Crystal	Space group	System	Theory	Result
AlVO4	F-43m, #216	substitutional Ge on the vanadium site, 1 out of 4	hybrid DFT (HSE06)	net spin magnetization integrated over the cell 1 Bohr magnetons; highest spin magnetic moment among all atomic sites 0.188 Bohr magnetons
AgZn2AlSe4	I-42m, #121	-	HISS	calculated band gap E_g 2.61 eV
ZrAg2In	Fm-3m, #225	neutral In vacancy, 32 atoms/cell	DFT (r2SCAN)	mean outward relaxation of the nearest neighbours around the defect -0.264 Å; max. displacement of host atoms 0.264 Å
IrPtGe4	I41/amd	(110) surface, 6.3 Å film	PET-OMAD-S (machine-learned potential)	γ_surf 1.03 J/m2